TiGeO<sub>4</sub> in C2/m, No. 12, (110) slab, film thickness 7.0 Å / r2SCAN+D3(BJ) / calculated band gap: 3.21 eV
CuKTe in P6<sub>3</sub>/mmc, No. 194, (11-20) slab, film thickness 6.6 Å / LDA / calculated band gap: 1.63 eV
InHf<sub>4</sub>C<sub>2</sub>Sb in P-6m2, No. 187, (11-20) slab, film thickness 5.0 Å / HSE06 / calculated band gap: 0.00 eV
Pt2Se3Te in P21/m, sheet, 3 layers / rVV10 / calculated band gap: 0.00 eV
Ti<sub>2</sub>HfO, (100) film, slab thickness of about 9 Å, indexed in the ordered cell, Ti atoms nearest the surface replaced with Mo / HSEsol+SOC / calculated band gap: 0.00 eV
Hg<sub>4</sub>CdSeS<sub>4</sub> in P1, No. 1 / PBEsol / calculated band gap: 0.00 eV
Ag<sub>4</sub>Au<sub>3</sub>, (001) film, thickness ≈ 12 Å, Hg substituted for the outermost Ag / PBEsol / calculated band gap: 0.00 eV
Ga3Al2P4Sb in R3m, (11-20) surface, 7.9 Å film / HISS / calculated band gap: 1.74 eV
Zn<sub>2</sub>SrRb<sub>2</sub>Se<sub>4</sub> in C2/m, No. 12 / GW (G0W0 from HSE06) / calculated band gap: 3.35 eV
Ni<sub>3</sub>Fe<sub>2</sub>Mn in P4/nmm, No. 129, (100) slab, film thickness 10.4 Å / r2SCAN / calculated band gap: 0.00 eV
Ni<sub>3</sub>Sr<sub>2</sub> in Cmce, No. 64, (110) slab, film thickness 6.7 Å / LDA / calculated band gap: 0.00 eV
Ag<sub>2</sub>Pt<sub>3</sub> in I4/mmm, No. 139, (001) slab, film thickness 10.1 Å / HSE06 / calculated band gap: 0.00 eV